Simulation summary

## GaGeSe in R-3m
SCAN+rVV10 results
remark: doubtful: it includes the strain energy of another functional's geometry
E_f: -0.39 eV per atom